## HfTiGe in P4/nmm, on the lattice of HfTiSi
LAK results
calculated band gap E_g: 0.0 eV

## TaAlGe in I4mm, on the lattice of WAlGe
HSE06 results
calculated band gap E_g: 0.0 eV

## CrTiF6 in R-3
PBEsol+DMFT results
calculated band gap E_g: 1.9 eV

## Ca3YNP2 in Immm
HSE06 results
calculated band gap E_g: 1.4 eV

## Au3AgIn3Sb2 in I-4m2, -3% (110) biaxial strain
HSE06 results
calculated band gap E_g: 0.0 eV

## C4H6S2 in Fdd2
rVV10 results
calculated band gap E_g: 3.4 eV

## VMnIrNi in Pmmm
WC results
remark: doubtful
calculated band gap E_g: 0.0 eV

## Zr2HfS2Se4 in P3m1, +1.5% biaxial strain in the (0001) plane, other dimensions held
HSE06 results
calculated band gap E_g: 1.2 eV